Simulation summary

Formula & Symmetry & System & Theory & Remark & Result \\
\hline
(111) CdF$_{2}$ & - & reaction Cd(Me2amd)* + F* + H(Me2amd)(g) → Cd(Me2amd)2* + HF(g) (Me2amd = N,N'-dimethylacetamidinate) at a top Cd atom (originally bonded to 7 F), 1.50 nm² cell & ωB97M-V//r2SCAN+rVV10 & not checked against measurements; a state may be metastable & reaction energy of the ligand's uptake 0.13 eV \\
C1 Zr1 & #225 & Sb substituting for Zr (SbZr), rich limits set by the pure elements or spontaneous vacancies, ignoring other compounds & RPBE on r2SCAN geometries & not checked against measurements & solution energy (Zr-rich, Sb from bulk Sb) 5.46 eV; solution energy (C-rich, Sb from bulk Sb) 4.58 eV \\
rock salt PbSe & - & Sb substituting for Pb (SbPb), with the pure elements as reservoirs & rev-vdW-DF2 with HSE06 band edges & not checked against measurements & formation energy with Fermi level in mid gap 0.89 eV; most stable charge with Fermi level in mid gap 1 e \\
Mo & Im-3m & free-standing 0.42 nm diameter [110] nanowire, 4 atoms per repeat, 300 K, current along the wire & PBEsol + non-self-consistent spin-orbit coupling on rescaled r2SCAN geometries & not checked against measurements & ballistic conductance 4.01 G₀; ballistic conductance per cross-sectional area 2.24 ×10¹⁵ S/m²; ratio to the bulk's ballistic conductance per area 1.83; ratio to the bulk's conductivity (at the same constant relaxation time) 1.47 \\
amorphous Ga-Zn-O with Ga:Zn = 5:1 & - & O atom (bonded to 2 Ga and 1 Zn; 2.74 Å from the defect) at interstitial H (charge +1; as a hydroxyl; nearest metals Ga at 2.4 Å, Ga at 2.4 Å, Ga at 2.4 Å, Ga at 2.5 Å and Ga at 2.9 Å) & HSE06 on r2SCAN geometries & such values missed their lab check; a learned potential made the glass & quadrupole coupling C_Q of ¹⁷O 3.86 MHz \\
amorphous indium gallium zinc oxide with an atomic ratio of In:Ga:Zn = 1:4:1 & - & Zn atom (bonded to 5 O; 3.97 Å from the defect) at an O vacancy holding one H (charge +1; as H on metal; the missing O was bonded to 3 Ga and 1 Zn; nearest metals Ga at 1.8 Å, Ga at 2.0 Å, Ga at 2.4 Å, Zn at 2.6 Å and Ga at 3.6 Å) & HSE06 on r2SCAN geometries & such values missed their lab check; a learned potential made the glass & quadrupole coupling C_Q of ⁶⁷Zn 17.1 MHz \\
3-atom indium cluster on the bare (0001) face of β-Si$_{3}$N$_{4}$ & - & lowest form found, unreacted with the surface & PBEsol & the same calculation in r2SCAN+rVV10 missed its lab check; the surface is metastable, as it has a lower form & binding energy per atom against isolated adatoms (positive if bound) 0.15 eV; energy to detach one atom as an isolated adatom -0.40 eV; binding energy per atom against free atoms (positive if bound) 3.12 eV \\
Ge(100)-(2×1) with one OH and one H on each dimer (OH all on the same side of the row) and adsorbed F$_{2}$ & - & coverage 0.78 per nm², reacted: split into 2 × F (on Ge), 1 F-F bond opened & r2SCAN+rVV10 & - & nonlocal dispersion term of the adsorption energy -0.14 eV \\
SiH$_{3}$-H + H$_{2}$O$_{2}$ + F⁻ reaction in water oxidizing the Si-H bond & - & 3 further explicit waters, etchant at 1 mol/L, its parts already together, multistep oxidation & ωB97M-V/SMD//B3LYP-D4 & this method missed its lab check & Gibbs energy barrier at 25 °C (largest rise from the reactants or any minimum reached first) 123.6 kJ/mol; log10 of the Eyring rate per bond in s⁻¹ (25 °C, 1 mol/L of preassociated etchant) -8.9 \\
clean (111) surface of iridium & - & band of the antisymmetric deformation of CH3 bonded to C (mixed with the bend of CH bonded to two C and Ru; 2 modes per cell) at the reacting site after the step Ru(EtCp)2 → C14H17Ru* + H* (Ru(EtCp)2 dissociates at a C-H bond of an ethyl's CH3), 1.0 nm² cell & r2SCAN+rVV10 & the product may have lower forms & share of the named motion in the band 69 % \\
Hf1 O4 Zr1 & #7 & C–C defect pair (CO–CO), polar orthorhombic phase, Hf and Zr in alternate (001) planes, charge -1, spin 1/2, on the O site with 2 Hf and 2 Zr at a mean 2.19 Å and the O site with 2 Hf and 2 Zr at a mean 2.19 Å, about C1 symmetry, nucleus: Zr with 6 O at 2.04 to 2.76 Å and 2 C at 2.17 to 2.21 Å, 2.21 Å from the atom with the most spin & HSE06 & hardly checked against measurements for such a metal; this charge is never the stable one; the isotropic part is numerically unsure by about 3 MHz; the isotropic part lacks core polarization & isotropic ⁹¹Zr hyperfine coupling a 10.1 MHz \\
gaseous Mo(vtms)(CO)4 & - & name: tetracarbonyl(vinyltrimethylsilane)molybdenum & G0W0@ωB97X-D3(BJ)//ωB97X-D3(BJ) & not checked against measurements; a structure keeps a stray imaginary mode & binding energy of occupied level 1 (counted from the highest, with levels of like energy grouped) 7.5 eV; binding energy of occupied level 2 (counted from the highest, with levels of like energy grouped) 7.7 eV; binding energy of occupied level 3 (counted from the highest, with levels of like energy grouped) 7.9 eV; binding energy of occupied level 4 (counted from the highest, with levels of like energy grouped) 10.6 eV; binding energy of occupied level 5 (counted from the highest, with levels of like energy grouped) 11.4 eV; binding energy of occupied level 6 (counted from the highest, with levels of like energy grouped) 11.9 eV \\
Si-site C complexed with H in the vicinity of the Si(001)–HfO$_{2}$ interface & - & 3.2 Å into the Si from interface 1, the upper (001) face of Si against HfO2 & HSE06 & one site in one model & net spin moment (charge state -1) 0.00 μB \\
low-density a-InGaZnO$_{4}$ (ρ = 5.24 g/cm³) & - & O atom (bonded to 2 Ga and 1 Zn; 2.86 Å from the defect) at an O vacancy with one H 2.4 Å away (charge -1; as H on metal; the missing O was bonded to 1 Ga and 2 Zn; the metals nearest to the vacant site are Zn at 1.5 Å, Ga at 1.6 Å, Zn at 1.6 Å, Zn at 3.5 Å and Ga at 3.6 Å) & LAK on r2SCAN geometries & such values missed their lab check; a learned potential made the glass; metals trap two of the electrons, and in HSE06 such forms are almost never as stable as charge +1 & quadrupole coupling C_Q of ¹⁷O 4.54 MHz \\
O3 adsorbed on hydroxylated tetragonal SrTiO3(001), SrO-ended, with 3.3 OH that bridge two Sr and 3.3 lattice OH per nm² & - & coverage 0.83 per nm², reacted: split into O2 (on Sr) and O (on O and Sr), 1 O-O bond opened & HSE06-D3//r2SCAN+rVV10 & not checked against measurements; the real surface's reconstruction is left out; the surface is metastable, as it has a lower form; other products may be lower & reactive adsorption energy from the gas (negative if exothermic) -1.04 eV \\
reaction Rh(EtCp)(chd)* → Rh(chd)* + (EtCp)* on Rh(111) precovered with 7.6 O per nm² & - & 1.57 nm² cell, chd: 1,3-cyclohexadiene & RPBE//rev-vdW-DF2 & the layer has a lower arrangement that the search missed; counts from the reactant's rearranged layer; the top may be too high, as its layer is in a higher form than the reactant's; the search may have missed a lower arrangement of the layer; the clean surface's value is doubtful; DFT didn't follow the whole path; it binds differently on the clean surface & energy of the transition state less that on the clean surface, both relative to the gas 0.99 eV \\